DFT results

- SiSSe (Ima2), at 4 GPa: GW (G0W0 from HSE06) calculated Eg (direct) 4.130 eV
- YTeH (P-6m2), -3.6% uniaxial strain along [0001]: hybrid DFT (HSE06) calculated Eg (direct) 2.103 eV
- ScCs2O6Cl (Fm-3m): sX-LDA calculated Eg (direct) 2.380 eV
- Sr3SeTe2 (P-3m1): hybrid DFT (HSE06) calculated Eg (direct) 3.157 eV